Simulation summary

- AgY3Mg2(110) slab (P4/mmm), 5.2 Å thick film: DFT (PBEsol) surface energy 1.07 J/m2
- MnBaS2O8 (R-3), neutral oxygen vacancy defect (VO) (4-fold site), 36-atom host supercell: HSE06 hybrid DFT theoretical widest gap near the Fermi level 5.868 eV, theoretical gap between filled and empty levels 5.868 eV, net spin moment of the cell 15 μB, largest spin moment on one atom 4.495 μB
- RuTaGe(11-20) slab (P-6m2), 6.4 Å thick film: PET-OMAD-S (machine-learned potential) surface energy 2.33 J/m2
- GaAlAs2 (Pm), neutral Al vacancy (site 3 of 3), 48-atom cell: r2SCAN meta-GGA mean outward shift of the defect site's first shell of neighbours -0.143 Å, largest shift of a host atom 0.164 Å